DFT results

orthorhombic As2FeP2 [C222_1, #20]; r2SCAN, of the electrons alone; refractive index: 4.728; optical birefringence: 0.342
orthorhombic Br2Cs2I3La [Cmcm, #63]; r2SCAN, of the electrons alone, at long wavelengths; refractive index: 1.871; optical birefringence: 0.120
AgZn2InS4 [I-42m]; r2SCAN, of the electrons alone, at long wavelengths; refractive index: 2.450; optical birefringence: 0.026
orthorhombic F6HfNaRb [Pna2_1, #33]; r2SCAN, of the electrons alone, at long wavelengths; refractive index: 1.400; optical birefringence: 0.013